Calculations on Na9SbP2 [Immm] with DFT (r2SCAN) yield a directional harmonic mean hole mass ⟨1/mh*⟩⁻¹ of 0.349 m_0. With DFT (LDA), we obtain for AlNbO4 [Pnc2] a directional harmonic mean hole mass ⟨1/mh*⟩⁻¹ of 1.957 m_0. Calculations on GeHf2O8Sn [Immm, no. 71] with DFT-PBEsol yield a directional harmonic mean hole mass ⟨1/mh*⟩⁻¹ of 1.637 m_0, a GH of 101.7 GPa, an E_Hill of 263.6 GPa, a max. Γ phonon freq. (computed cell) of 783.8 cm-1, a mixing energy relative to HfGeO4 and HfSnO4 in the Cmmm structure of 3.934 meV per atom and a Poisson's ratio (Voigt–Reuss–Hill average) of 0.296. Calculations on SnPb5O8 [P42212] with DFT-PBEsol (remark: doubtful) yield a directional harmonic mean hole mass ⟨1/mh*⟩⁻¹ of 1.168 m_0. Calculations on Ga2SeTe [P63mc, no. 186] with r2SCAN+D3(BJ) yield a directional harmonic mean hole mass ⟨1/mh*⟩⁻¹ of 0.286 m_0. Calculations on LaYLuScO6 [R3] with mBJ yield a directional harmonic mean hole mass ⟨1/mh*⟩⁻¹ of 1.742 m_0. With DFT-PBEsol, we obtain for sodium tellurite [P321, no. 150] a directional harmonic mean hole mass ⟨1/mh*⟩⁻¹ of 3.748 m_0. Calculations on LiMgMn3NaO8 [R3m, no. 160] with DFT-PBE (remark: doubtful) yield a directional harmonic mean hole mass ⟨1/mh*⟩⁻¹ of 8.341 m_0. Calculations on Be2CdSe4Zn [Cm, no. 8] with PBE+D3(BJ) yield a directional harmonic mean hole mass ⟨1/mh*⟩⁻¹ of 0.368 m_0. With DFT (r2SCAN), we obtain for lutetium tantalate [C2/m, no. 12] (remark: doubtful) a directional harmonic mean hole mass ⟨1/mh*⟩⁻¹ of 6.510 m_0. Calculations on a sheet of Hf2TiS6 [C2/m] (1 layer) with DFT-PBE yield a directional harmonic mean hole mass ⟨1/mh*⟩⁻¹ of 0.221 m_0. With LAK, we obtain for rucklidgeite (Bi2PbTe4) a directional harmonic mean hole mass ⟨1/mh*⟩⁻¹ of 0.183 m_0. Calculations on CdMgO4Zn2 [I-42m, no. 121] with WC yield a directional harmonic mean hole mass ⟨1/mh*⟩⁻¹ of 0.509 m_0, a GH of 30.71 GPa, an E_Hill of 85.46 GPa, a max. Γ phonon freq. (computed cell) of 558.4 cm-1, a mixing energy relative to CdZnO2 and MgZnO2 in the P-4m2 structure of -0.829 meV per atom and a Poisson's ratio (Voigt–Reuss–Hill average) of 0.392. Calculations on ThS3 [P21/m] with r2SCAN+D3(BJ) (remark: doubtful) yield a directional harmonic mean hole mass ⟨1/mh*⟩⁻¹ of 1.306 m_0. Calculations on a sheet of Sn2Ge2SeS7 with PBE+D3(BJ) yield a directional harmonic mean hole mass ⟨1/mh*⟩⁻¹ of 0.404 m_0. Calculations on GeSSeSn [Pmc21, no. 26] with DFT-PBEsol yield a directional harmonic mean hole mass ⟨1/mh*⟩⁻¹ of 0.306 m_0, a GH of 24.95 GPa, an E_Hill of 61.78 GPa, a Poisson's ratio (Voigt–Reuss–Hill average) of 0.238 and a longitudinal sound velocity vl (polycrystalline) of 3.618 km s⁻¹. With r2SCAN+D3(BJ), we obtain for AsGe2P3Zn2 [C2, no. 5] a directional harmonic mean hole mass ⟨1/mh*⟩⁻¹ of 0.193 m_0, a GH of 53.18 GPa, an E_Hill of 131.6 GPa, a max. Γ phonon freq. (computed cell) of 391.0 cm-1, a Poisson's ratio (Voigt–Reuss–Hill average) of 0.238 and a longitudinal sound velocity vl (polycrystalline) of 5.821 km s⁻¹. Calculations on CdCl8MgNa4 [P2/m, no. 10] with PW91 yield a directional harmonic mean hole mass ⟨1/mh*⟩⁻¹ of 1.568 m_0. Calculations on a two-dimensional (2D) nanosheet of GeS4Sn [P2/m, no. 10] (2 layers) with DFT (LDA) yield a directional harmonic mean hole mass ⟨1/mh*⟩⁻¹ of 0.515 m_0. Calculations on Ga4AlP5 [R3m] with DFT (LDA) yield a directional harmonic mean hole mass ⟨1/mh*⟩⁻¹ of 0.231 m_0, a GH of 53.89 GPa, an E_Hill of 134.8 GPa, a stiffness matrix element C11 of 171.4 GPa and a stiffness matrix element C12 of 54.46 GPa. With LAK, we obtain for In3Ga3AsSb5 [Cm] a directional harmonic mean hole mass ⟨1/mh*⟩⁻¹ of 0.060 m_0. Calculations on kawazulite (Bi2SeTe2) with r2SCAN+D3(BJ) yield a directional harmonic mean hole mass ⟨1/mh*⟩⁻¹ of 0.180 m_0. Calculations on ZrSn3Se8 [P-3m1] with LAK yield a directional harmonic mean hole mass ⟨1/mh*⟩⁻¹ of 0.418 m_0. Calculations on a sheet of InSbSe3 [R3m] (2 layers) with PBE+D3(BJ) yield a directional harmonic mean hole mass ⟨1/mh*⟩⁻¹ of 0.472 m_0.